compound	case	theory	remark	segregation energy from the film's middle (negative if favorable) [eV per Zr]
unsupported 6-cation-layer slab model of the (111) surface of cubic fluorite CeO2 (Fm-3m)	1x2 cell, bare film, Zr-doped at 1 Ce sites, cell area 102 Å², dopants in the 2nd cation layer	r2SCAN on r2SCAN+rVV10 geometries	the same calculation in r2SCAN+rVV10 missed its lab check	-0.036
a free-standing (001) film of 6 cation layers cut from monoclinic (P21/c) HfO2	2×1 cell, bare, doped with 1 Zr for Hf per 53 Å² cell, dopants in the outermost cation layer	r2SCAN+rVV10	this method missed its lab check	-0.195